DFT results

formula & space group & theory & density of states within about 0.2 eV of the Fermi level [states/eV per atom] & mean Fermi velocity [10⁵ m/s] \\
\hline
CuTiO2 & R3m & LAK & 0.492 & 3.023 \\